Simulation summary

Mo(110), with half a layer of O in threefold hollows (2×1), surface O atom (bonded to 3 Mo, and to Hf of the adsorbate; 0.1 Å above the adsorbate-free surface's top heavy atom; one of 2 alike) beside reacted Hf(NMe2)4 (split into C6H18HfN3 (on Mo and O) and C2H6N (on Mo)), coverage 0.89 per nm² / r2SCAN+rVV10 (remark: other products may be lower) / shortest O–Mo bond: 2.06 Å / largest bonded O–Mo distance: 2.18 Å / interatomic distance of the O-Hf bond (substrate to adsorbate): 2.19 Å